First-principles data

rhombohedral GaAlNAs in R3m by r2SCAN+rVV10 -> electronic density of states near the Fermi level (within about 0.4 eV) 0.119 states/eV per atom
trigonal CaMn₂Sb₂ in P3̄m1, Bi_{Sb}, 1 in 12 by PET-OMat-S (machine-learned potential) -> substitution energy 0.50 eV
LiI, slab model of the (001) surface, about 15 Å thick by DFT (PBEsol) -> E_vac − E_VBM 5.98 eV
HfNiSi2 in Pmn21, (100) surface, 3.9 Å film by DFT (PBE) -> average nearest-neighbor distance 2.411 Å, extent of the slab's atomic coordinates along the surface normal 2.330 Å, minimum nearest-neighbour distance 2.301 Å
orthorhombic Al₅PAs₄ in Imm2, (100) surface, 8.0 Å film by r2SCAN meta-GGA -> electron affinity 4.21 eV
Th2CeO6 in Immm, (001) surface, 11.7 Å film by r2SCAN+D4 -> calculated bandgap 2.00 eV
orthorhombic In₂GaAlSb₂As₂ in Pmm2 by DFT (PBEsol) -> bulk modulus K 54 GPa
orthorhombic KHg₂ in Imma, (110) surface, 4.3 Å film by r2SCAN meta-GGA -> workfunction 2.67 eV
rhombohedral MgNi₄S₈ in R3̄m, Cu_{Ni} (site 2 of 2), 1 in 8 by r2SCAN meta-GGA -> electronic density of states near the Fermi level (within about 0.4 eV) 0.470 states/eV per atom
Si2GeSn in P3m1, (11-20) surface, 6.2 Å film, hydrogen-capped by r2SCAN meta-GGA -> surface energy referenced to the bulk and molecular H₂ 0.197 J/m²
tetragonal Sc₂InN₃ in I4/mmm, (110) surface, 9.1 Å film by DFT (PBEsol) -> E_vac − E_VBM 4.13 eV
trigonal SnGe₂SeTe₂ in P3m1, (112̄0) surface, 8.3 Å film by HSE06 hybrid DFT -> calculated Eg^dir 1.052 eV
tetragonal Pb₅S₄Se in I4/mmm by PET-OMAD-S (machine-learned potential) -> stiffness matrix element C44 11.59 GPa, ν_VRH 0.299, aggregate compressional wave velocity VP 3.293 km/s, speed of sound (shear waves, polycrystal) 1.764 km/s, θD from elastic constants 197.3 K
trigonal Sn₃Ge in P3m1, (112̄0) surface, 6.8 Å film, hydrogen-capped by r2SCAN meta-GGA -> electron affinity 3.41 eV
FeAg3 in Pm-3m by MACE-MPA-0 (machine-learned potential) (remark: not the ground state) -> V/N 16.8 A^3/atom
Y2O3 in Pbcn, (010) surface, 8.7 Å film by rSCAN (remark: doubtful: it includes the strain energy of another functional's geometry) -> surface energy 1.59 J/m²; vs lab value: Y2O3 (cubic, Ia-3): mean surface energy 1.66 J/m² (surface enthalpy)